Computed values

crystal; space group; method; maximum local spin moment [μ_B]
orthorhombic MnGaRbO4; Imm2, no. 44; r2SCAN; 2.830
rhombohedral SnCo3Rb2F12; R-3m, no. 166; PBE+U; 2.800